Computed values

According to PBEsol, LaLuSi2O7 in C2 has a static dielectric constant κ of 11.
At the PBEsol level, KLiMg₃O₄ in Cm shows a volume of 12 Å^3/atom.
According to DD-r²SCANH, Ca₆SeTe₃S₂ in C2 has a calculated bandgap of 2.8 eV.
At the r²SCAN+D3(BJ)-ATM level, Zr₃TaV₄Ge₄ in I4mm shows a ΔE_f of -0.7 eV/atom.